| formula | symmetry | system | functional | plasma energy of the conductivity under 0.5 eV by DMFT [eV] |
|---|---|---|---|---|
| intermetallic Fe8Co2Ga | No. 12 | - | r2SCAN+DMFT at 600 K with a fixed double counting, paramagnetic, from the conductivity under 0.5 eV | 4.78 |
| La6Fe11Al3 | I4cm | - | r2SCAN+DMFT at 600 K with a fixed double counting, paramagnetic, from the conductivity under 0.5 eV | 3.85 |
| spinel LiTi2O4 | Fd-3m | - | r2SCAN+DMFT at 600 K with no U on the anions, paramagnetic, from the conductivity under 0.5 eV | 2.20 |
| lithium titanium nitride LiTi3N2 | No. 194 | double counting: following, bands: r2scan, kelvin: 600, wavelength: 633 | r2SCAN+DMFT at 600 K with no U on the anions, paramagnetic, from the conductivity under 0.5 eV | 3.63 |
| IrVO5 | C2/c | - | r2SCAN+DMFT at 600 K with no U on the anions, paramagnetic, from the conductivity under 0.5 eV | 3.04 |
| cobalt boride Co2B | No. 140 | - | r2SCAN+DMFT at 600 K with a fixed double counting, paramagnetic, from the conductivity under 0.5 eV | 5.01 |
| Heusler Co2FeGe | - | - | r2SCAN+DMFT at 600 K with a fixed double counting, paramagnetic, from the conductivity under 0.5 eV | 3.63 |
| intermetallic Hf2Mn3Ni | No. 166 | j: 1.15, double counting: fixed, bands: r2scan, kelvin: 600, wavelength: 5000 | r2SCAN+DMFT at 600 K with J = 1.15 eV and a fixed double counting, paramagnetic, from the conductivity under 0.5 eV | 3.99 |